Calculated properties

With DFT (r2SCAN), we obtain for Fe6ZnSi (iron zinc silicide) [P4/mmm] (remark: doubtful: it relaxed to a cell whose proportions differ from the given one's by over 8%) a total magnetic moment per atom of 1.85 μB/atom.